| crystal | symmetry | method | result |
|---|---|---|---|
| orthorhombic YCoNi4 | No. 65 | DFT-PBEsol | average distance from Co to its 6 nearest neighbors 2.378 Å |
| monoclinic Ca2ZnCoSi4O12 | No. 5 | DFT-PBEsol | average distance from Co to its 6 nearest neighbors 2.083 Å; average distance from Zn to its 6 nearest neighbors 2.094 Å |
| orthorhombic CoNi3GeSi3 | No. 44 | DFT-PBEsol | average distance from Co to its 6 nearest neighbors 2.357 Å |
| orthorhombic LaCo2Ni2Zn | No. 40 | DFT-PBEsol | average distance from Co to its 6 nearest neighbors 2.442 Å |